When CH₃CC adsorbed on the Mo(321) surface is calculated with RPBE//rev-vdW-DF2 (remark: the same calculation in rev-vdW-DF2 missed its lab check), the formation energy ΔEf with respect to gaseous CH₄ and H₂ is 2.64 eV.
We ran HSE on substitutional F on the O site in amorphous In-Ga-O (In:Ga = 1:5) (at an O site originally bonded to Ga at 1.85 Å, Ga at 1.90 Å, Ga at 1.91 Å, Fermi level at the conduction band minimum, against ½F2 and ½O2) (remark: a learned potential made the glass; not checked against measurements; one site in one model) and found that its E_f (q = +1) is 0.72 eV and its E_f (q = -1) is 0.75 eV.
We ran rev-vdW-DF2 on MoH2(cyclo[CCHCHCHCH])Cp adsorbed on Si-terminated Mo3Si(110) (remark: this method missed its lab check) and found that its formation energy with Mo(s), CH₄(g) and H₂(g) as reference states is 9.36 eV.
When OH adsorbed on the Ir(111) surface is calculated with rev-vdW-DF2 (remark: this method missed its lab check), the formation energy ΔEf with respect to gaseous H₂O and H₂ is 0.20 eV.
When self-trapped holes (a peroxide at charge +2) in amorphous InGaZnO4 of low density (5.53 g/cm³) (on atoms within a few Å of an O site at the top of the valence band, originally bonded to Zn at 1.92 Å, Zn at 1.93 Å, Zn at 2.03 Å, In at 2.13 Å, Fermi level at the conduction band minimum, against the perfect film) is calculated with r²SCAN (remark: a learned potential made the glass; not checked against measurements, and a related check on crystals missed; one site in one model; the holes would rather be in the valence band), the E_f (q = +2) is 3.51 eV.
When SiH₂OC(CH₃)(CHC(CH₃)(O)) on the (0001) surface of cobalt is calculated with optB88-vdW//rev-vdW-DF2 (remark: the same calculation in rev-vdW-DF2 missed its lab check), the ΔEf [CH₄(g)/H₂O(g)/SiH₄(g)/H₂(g) reference] is 2.51 eV.
We ran r²SCAN on O interstitial in 1:3:6 (In:Ga:Zn) amorphous In-Ga-Zn oxide (at a site where it rests at charge 0 as a peroxide ion, with O bonded to Ga at 2.25 Å, In at 2.27 Å, and O bonded to Ga at 1.92 Å, Zn at 2.03 Å, Zn at 2.27 Å, Fermi level at the conduction band minimum, against ½O2) (remark: a learned potential made the glass; not checked against measurements, and a related check on crystals missed; one site in one model) and found that its E_f (q = 0) is 0.61 eV and its E_f (q = -2) is -0.78 eV.
When one added water molecule (whole or as two hydroxyls) in amorphous In-Zn oxide (In:Zn = 1:2) (at a site beside a void where it rests at charge 0 as two hydroxyls, with O bonded to Zn at 2.02 Å, In at 2.15 Å, In at 2.26 Å, and O bonded to Zn at 2.01 Å, Zn at 2.04 Å, In at 2.16 Å, Fermi level at the conduction band minimum, against water vapour) is calculated with HSE06 (relaxed in HSE06) (remark: a learned potential made the glass; not checked against measurements, and a related check on crystals missed; without dispersion; one site in one model), the E_f (q = 0) is -0.81 eV.
We ran r²SCAN on N on O's site in amorphous In-Ga-Zn oxide (In:Ga:Zn = 4:1:1) (at an O site originally bonded to Ga at 2.00 Å, Zn at 2.07 Å, In at 2.27 Å, In at 2.30 Å, Fermi level at the conduction band minimum, against ½N2 and ½O2) (remark: a learned potential made the glass; not checked against measurements, and a related check on crystals missed; one site in one model) and found that its E_f (q = +1) is 4.82 eV and its E_f (q = -1) is 4.70 eV.
We ran r2SCAN+rVV10//rev-vdW-DF2 on atomic H adsorbed on Ru(0001) precovered with 1.9 dmbd per nm² (1.59 nm² cell, dmbd: 2,3-dimethylbutadiene) (remark: the same calculation in rev-vdW-DF2 missed its lab check on clean surfaces) and found that its energy of formation from H₂(g) is -0.74 eV.
We ran HISS on an O vacancy near the interface of HfO2/SiO2 on Si(001) (1.1 Å into the amorphous HfO2 from interface 2, the first interface of SiO2 with HfO2, at a site bonded to 3 Hf, Fermi level at the VBM of Si, against O2 molecules) (remark: one site in one model; not converged with the cell's size; a lower structure may be missing; not checked against measurements) and found that its E_f (q = +2) is 4.80 eV.
When missing oxygen atom in amorphous In-Ga-Zn oxide with In, Ga and Zn in the atomic ratio 1:2:1 (mean over 5 sites with 1 In + 1 Ga + 1 Zn around the O site, Fermi level at the conduction band minimum, against ½O2) is calculated with HSE (remark: a learned potential made the glass; not checked against measurements), the E_f (q = 0) is 3.58 eV.
We ran rev-vdW-DF2 on Ir(CH₃CH(CH₂)CH₃)(CO)₃ on Al/Ir-terminated IrAl(110) (remark: this method missed its lab check) and found that its ΔEf [Ir(s), CH₄(g), H₂O(g), H₂(g) reference] is 5.93 eV.
We ran HISS on a near-interface carbon interstitial in SiO₂/4H-SiC(11̄00) (5.7 Å into the amorphous SiO2 from interface 1, bonded to 1 O + 1 Si at charge +2, bonded to 1 O + 2 Si at charge -2, Fermi level at the VBM of 4H-SiC, against graphite) (remark: one site in one model; not checked against measurements) and found that its E_f (q = +1) is 3.47 eV.
When self-trapped holes (peroxide, charge state +2) in amorphous Ga-Zn-O (Ga:Zn = 1:1) (on atoms within a few Å of an O site at the top of the valence band, originally bonded to Zn at 1.91 Å, Zn at 1.99 Å, Zn at 2.02 Å, Zn at 2.05 Å, Fermi level at the conduction band minimum, against the perfect film) is calculated with HISS (remark: a learned potential made the glass; not checked against measurements, and a related check on crystals missed; one site in one model), the E_f (q = +2) is 5.80 eV.
When HCO adsorbed on the Al-terminated Al₃Ta(110) surface is calculated with r2SCAN+rVV10//rev-vdW-DF2 (remark: the same calculation in rev-vdW-DF2 missed its lab check), the ΔEf (vs. CH₄(g), H₂O(g), H₂(g)) is 1.75 eV.
We ran r2SCAN+rVV10//rev-vdW-DF2 on CH₂C adsorbed on the Al-terminated Al₃Ti(110) surface (remark: the same calculation in rev-vdW-DF2 missed its lab check) and found that its formation energy ΔEf with respect to gaseous CH₄ and H₂ is 2.61 eV.
We ran optB88-vdW//rev-vdW-DF2 on CH₃NHCCH₂ adsorbed on the Ni(111) surface (remark: the same calculation in rev-vdW-DF2 missed its lab check) and found that its ΔEf (vs. CH₄(g), NH₃(g), H₂(g)) is 2.61 eV.
We ran RPBE//rev-vdW-DF2 on cyclo-CH₂CH₂CHCHCH_ads at the Co/Si-terminated CoSi₂(110) surface (remark: the same calculation in rev-vdW-DF2 missed its lab check) and found that its formation energy ΔEf with respect to gaseous CH₄ and H₂ is 5.83 eV.
When Zn-precovered Rh(111) (15.9 Zn per nm²) with adsorbed CH (1.01 nm² cell) is calculated with rev-vdW-DF2 (remark: this method missed its lab check on clean surfaces), the formation energy ΔEf with respect to gaseous CH₄ and H₂ is 2.94 eV and the change in E_ads with respect to the pristine surface (positive = less strongly bound) is 2.35 eV.
We ran rev-vdW-DF2 on Cu(CF3C(O)CC(CF3)O)(hfac) adsorbed on Al-terminated θ-CuAl2(001) (hfac: hexafluoroacetylacetonate) (remark: this method missed its lab check) and found that its formation energy w.r.t. Cu(s) + H₂O(g) + CH₄(g) + HF(g) + H₂(g) is 15.16 eV.
When CH3C adsorbed on Si/Ti-terminated Ti5Si3(0001) is calculated with optB88-vdW//rev-vdW-DF2 (remark: the same calculation in rev-vdW-DF2 missed its lab check; the program warned about an electronic state), the formation energy ΔEf with respect to gaseous CH₄ and H₂ is 0.71 eV.
When one N atom replacing one O atom in amorphous In-Ga-Zn oxide (In:Ga:Zn atomic ratio 2:3:1) (mean over sites, Fermi level at the conduction band minimum, against ½N2 and ½O2) is calculated with DD-PBE0 (remark: a learned potential made the glass; not checked against measurements, and a related check on crystals missed), the E_f (q = +1) is 6.10 eV and the E_f (q = -1) is 3.16 eV.
We ran optB88-vdW//rev-vdW-DF2 on CuH adsorbed on Cu(111) (remark: the same calculation in rev-vdW-DF2 missed its lab check) and found that its formation energy from bulk Cu and gaseous H₂ is 0.86 eV.
We ran HSE06 (relaxed in HSE06) on an interstitial O₂ molecule in 5:1:3 amorphous In-Ga-Zn oxide (ratio In:Ga:Zn) (mean over sites beside voids, Fermi level at the conduction band minimum, against O2 gas) (remark: a learned potential made the glass; not checked against measurements, and a related check on crystals missed; without dispersion) and found that its E_f (q = 0) is 1.11 eV, its E_f (q = -1) is 0.57 eV and its E_f (q = -2) is 0.49 eV.
When oxygen vacancy in amorphous In–Zn–O (In:Zn = 1:5) (mean over sites, Fermi level at the conduction band minimum, against ½O2) is calculated with HSE06 (relaxed in HSE06) (remark: a learned potential made the glass; not checked against measurements; some of its traps are shallow in r2SCAN, and may ionise in a larger cell), the E_f (q = 0) is 3.49 eV.
We ran HSE on F on O's site in amorphous Ga-Zn oxide (Ga:Zn = 2:1) (at an O site originally bonded to Ga at 1.84 Å, Ga at 1.86 Å, Ga at 1.89 Å, Fermi level at the conduction band minimum, against ½F2 and ½O2) (remark: a learned potential made the glass; not checked against measurements; one site in one model; includes a lasting rearrangement of the glass) and found that its E_f (q = -1) is 1.44 eV.
We ran rev-vdW-DF2 on SiH adsorbed on Si-terminated C54-TiSi2(111) precovered with 17.6 Si per nm² (1.36 nm² cell) (remark: this method missed its lab check on clean surfaces; the surface itself rearranges; the layer rearranges into a lower form than its reference; an adsorbed state may be short-lived; the layer has a lower arrangement that the search missed; the search may have missed a lower arrangement of the layer) and found that its formation energy ΔEf with respect to gaseous SiH₄ and H₂ is -0.19 eV and its change in E_ads with respect to the pristine surface (positive = less strongly bound) is -0.02 eV.
When SiIN(C(CH₃)(NCH₃))(CH₃) adsorbed on a cobalt/silicon-terminated CoSi(100) slab is calculated with r2SCAN+rVV10//rev-vdW-DF2 (remark: the same calculation in rev-vdW-DF2 missed its lab check; an adsorbate has partly split; close to its periodic image, so may depend on the cell's size; the slab's lower magnetic state isn't used), the E_f vs. CH₄(g), NH₃(g), SiH₄(g), HI(g) and H₂(g) is 1.18 eV.
When Mo(NH₂)(HI)I₂ adsorbed on the Mo/N-terminated (001) surface of β-Mo₂N is calculated with RPBE//rev-vdW-DF2 (remark: the same calculation in rev-vdW-DF2 missed its lab check; close to its periodic image, so may depend on the cell's size; some starts fell apart, so it may be short-lived), the ΔEf [Mo(s), HI(g), NH₃(g), H₂(g) reference] is -2.48 eV.
We ran RPBE//rev-vdW-DF2 on CH2CCH adsorbed on N/Ti-terminated TiN(100) (remark: the same calculation in rev-vdW-DF2 missed its lab check) and found that its formation energy ΔEf with respect to gaseous CH₄ and H₂ is 4.94 eV.
When an interface-adjacent O vacancy for o-Hf₀.₅Zr₀.₅O₂(100) on a-SiO₂ (4.6 Å into the amorphous SiO2 from interface 2, at a site bonded to 2 Si, Fermi level at the VBM of orthorhombic Hf0.5Zr0.5O2, against O2 molecules) is calculated with HSE (remark: one site in one model; not checked against measurements), the E_f (q = +1) is 4.58 eV and the E_f (q = 0) is 5.29 eV.